* diamond cubic silicon (#227), pair made of Sb on a lattice site and interstitial N, charge 0, Cs symmetry, local vibrational mode: the 3rd highest of 3, mostly of atoms other than the defect's N: r²SCAN harmonic wavenumber 574 cm^-1, harmonic frequency calculated in the 64-atom host supercell with one k-point 577 cm^-1, localised-mode wavenumber in the harmonic approximation for ¹⁵N rather than ¹⁴N on the defect's N site 572 cm^-1, harmonic LVM frequency ω with one ³⁰Si instead of ²⁸Si at a distance of 1.79 Å from the defect N atom 565 cm^-1